DFT results

Q: What does rev-vdW-DF2 give for Zn7GeO8 [Cm]?
A: The mass density is 6.338 g/cm^3, the nearest-neighbor distance averaged over all atoms is 2.006 Å, the unit-cell edge length a is 4.212 Å, the cell length b is 4.136 Å, the c is 19.91 Å and the conventional unit cell angle β is 95.88 degrees.

Q: What does DFT (PBE) give for trigonal Ga$_{2}$InN$_{2}$Sb [P3m1]?
A: The mass density is 6.335 g/cm^3, the nearest-neighbor distance averaged over all atoms is 2.147 Å, the unit-cell edge length a is 3.222 Å, the c is 11.78 Å and the mean distance d$_{avg}$ of the 4 nearest atoms from the N site is 2.008 Å.

Q: What does DFT (PBEsol) give for tetragonal LiCoAs (lithium cobalt arsenide) [P4/nmm]?
A: The mass density is 5.657 g/cm^3, the nearest-neighbor distance averaged over all atoms is 2.431 Å, the unit-cell edge length a is 3.691 Å, the c is 6.067 Å and the mean distance d$_{avg}$ of the 4 nearest atoms from the Co site is 2.318 Å.

Q: What does PBE+D3(BJ) give for ZrHfS4 [P-6m2]?
A: The mass density is 5.129 g/cm^3, the nearest-neighbor distance averaged over all atoms is 2.567 Å, the unit-cell edge length a is 3.523 Å, the c is 11.99 Å and the mean distance d$_{avg}$ of the 6 nearest atoms from the Hf site is 2.564 Å.

Q: What does DFT (PBE) give for PbSnBi2 [P3m1]?
A: The mass density is 7.998 g/cm^3, the nearest-neighbor distance averaged over all atoms is 3.157 Å, the unit-cell edge length a is 5.055 Å, the c is 6.980 Å and the mean distance d$_{avg}$ of the 3 nearest atoms from the Sn site is 3.156 Å.

Q: What does DFT (r2SCAN) give for rhombohedral Zn$_{3}$InScO$_{6}$ (zinc indium scandium oxide) [R3m]?
A: The mass density is 5.430 g/cm^3, the nearest-neighbor distance averaged over all atoms is 1.993 Å, the unit-cell edge length a is 3.390 Å, the c is 41.65 Å and the mean distance d$_{avg}$ of the 6 nearest atoms from the Sc site is 2.184 Å.

Q: What does PBE+D3(BJ) give for monoclinic GeSSe [P2$_{1}$/m]?
A: The mass density is 4.889 g/cm^3, the nearest-neighbor distance averaged over all atoms is 2.462 Å, the unit-cell edge length a is 5.858 Å, the cell length b is 3.507 Å, the c is 6.074 Å and the conventional unit cell angle β is 90.66 degrees.
Experiment gives GeSSe (β) a density of 3.6 g/cm³ (after shock compression).

Q: What does DFT (PBE) give for tetragonal AgHgO (silver mercury oxide) [P4/mmm]?
A: The mass density is 9.533 g/cm^3, the nearest-neighbor distance averaged over all atoms is 2.290 Å, the unit-cell edge length a is 3.622 Å, the c is 4.308 Å and the mean distance d$_{avg}$ of the 4 nearest atoms from the Hg site is 2.561 Å.

Task: estimate the DFT-LDA result for cubic SnO$_{2}$ (tin oxide) [P2$_{1}$3].
Answer: mass density 4.360 g/cm^3 and unit-cell edge length a 7.715 Å
Measurements on SnO2 (P42/mnm) find a density of 7 g/cm³ (288 to 298 K).

Task: estimate the DFT (PBE) result for monoclinic AlBN$_{4}$Sc$_{2}$ [Cm].
Answer: mass density 3.344 g/cm^3, nearest-neighbor distance averaged over all atoms 1.766 Å, unit-cell edge length a 10.83 Å, cell length b 3.264 Å, c 6.044 Å and conventional unit cell angle β 121.3 degrees

Task: estimate the DFT (PBEsol) result for monoclinic BiGa$_{3}$PSb [Cm].
Answer: mass density 6.005 g/cm^3, nearest-neighbor distance averaged over all atoms 2.472 Å, unit-cell edge length a 13.95 Å, cell length b 4.202 Å, c 5.956 Å and conventional unit cell angle β 115.3 degrees

Task: estimate the DFT (PBEsol) result for rhombohedral Zn$_{2}$TiSnO$_{6}$ (zinc titanium tin oxide) [R3].
Answer: mass density 6.003 g/cm^3, nearest-neighbor distance averaged over all atoms 1.961 Å, unit-cell edge length a 5.199 Å and mean distance d$_{avg}$ of the 6 nearest atoms from the Zn site 2.141 Å

Q: What does rev-vdW-DF2 give for MgPb3O4 [P4mm]?
A: The mass density is 7.875 g/cm^3, the nearest-neighbor distance averaged over all atoms is 2.223 Å, the unit-cell edge length a is 4.016 Å, the c is 9.282 Å and the mean distance d$_{avg}$ of the 4 nearest atoms from the Pb site is 2.341 Å.

Q: What does DFT (PBEsol) give for Ba2Si [Fm-3m] (+0.75% biaxial strain in the (001) plane)?
A: The mass density is 4.139 g/cm^3, the nearest-neighbor distance averaged over all atoms is 3.404 Å, the shortest Ba–neighbor distance in the first coordination shell is 3.404 Å, the longest Ba–X distance (X = first-shell neighbor) is 3.404 Å and the relative change in the (001) interplanar spacing is -0.393 %.

Task: estimate the DFT (PBEsol) result for monoclinic Hf$_{5}$O$_{2}$P$_{5}$ [C2/m].
Answer: mass density 9.310 g/cm^3, nearest-neighbor distance averaged over all atoms 2.328 Å, unit-cell edge length a 11.38 Å, cell length b 3.491 Å, c 10.12 Å and conventional unit cell angle β 106.7 degrees

Task: estimate the DFT (PBE) result for monoclinic MgMnZnN$_{3}$ (magnesium manganese zinc nitride) [Cc] ((001)-layered antiferromagnetic order).
Answer: mass density 4.400 g/cm^3 and nearest-neighbor distance averaged over all atoms 1.862 Å

Q: What does DFT (PBE) give for trigonal Al$_{3}$As$_{2}$Bi [P3m1]?
A: The mass density is 4.591 g/cm^3, the nearest-neighbor distance averaged over all atoms is 2.529 Å, the unit-cell edge length a is 4.209 Å, the c is 10.37 Å and the mean distance d$_{avg}$ of the 4 nearest atoms from the Bi site is 2.693 Å.

Task: estimate the DFT (r2SCAN) result for hexagonal Ag$_{4}$InBi intermetallic [P$\bar{6}$m2].
Answer: mass density 9.925 g/cm^3, nearest-neighbor distance averaged over all atoms 2.838 Å, unit-cell edge length a 4.912 Å, c 6.047 Å and average Ag-site bond length (first coordination sphere) 3.139 Å

Task: estimate the DFT (PBEsol) result for trigonal Ge$_{2}$Se$_{3}$Sn [P$\bar{3}$m1].
Answer: mass density 6.018 g/cm^3, nearest-neighbor distance averaged over all atoms 2.822 Å, unit-cell edge length a 4.018 Å, c 9.884 Å and mean distance d$_{avg}$ of the 6 nearest atoms from the Se site 2.847 Å

Task: estimate the DFT (PBE) result for PbHgTe2 [P3m1].
Answer: mass density 6.523 g/cm^3, nearest-neighbor distance averaged over all atoms 2.946 Å, unit-cell edge length a 4.686 Å, c 8.873 Å and mean distance d$_{avg}$ of the 4 nearest atoms from the Hg site 2.884 Å

Task: estimate the DFT (PBE) result for trigonal C$_{2}$MoSi [P3m1] (P3m1-type order, 38% pairs of dissimilar atoms).
Answer: mass density 5.251 g/cm^3, nearest-neighbor distance averaged over all atoms 1.939 Å, unit-cell edge length a 3.118 Å and c 22.24 Å

Task: estimate the DFT (PBE) result for orthorhombic BeCd$_{2}$ intermetallic [Amm2].
Answer: mass density 6.690 g/cm^3, nearest-neighbor distance averaged over all atoms 2.581 Å, unit-cell edge length a 4.206 Å, cell length b 2.843 Å, c 19.42 Å and mean distance d$_{avg}$ of the 12 nearest atoms from the Cd site 3.126 Å

Q: What does DFT (PBEsol) give for orthorhombic RuIrNiSi$_{6}$ (ruthenium iridium nickel silicide) [Imm2]?
A: The mass density is 6.703 g/cm^3, the nearest-neighbor distance averaged over all atoms is 2.364 Å, the unit-cell edge length a is 3.878 Å, the cell length b is 5.669 Å, the c is 11.73 Å and the mean distance d$_{avg}$ of the 8 nearest atoms from the Ir site is 2.457 Å.

Q: What does DFT (r2SCAN) give for rhombohedral ordered CdSe$_{0.5}$Te$_{0.5}$ [R3m]?
A: The mass density is 5.601 g/cm^3, the nearest-neighbor distance averaged over all atoms is 2.703 Å, the unit-cell edge length a is 4.488 Å, the c is 21.99 Å and the min. NN distance for Cd is 2.653 Å.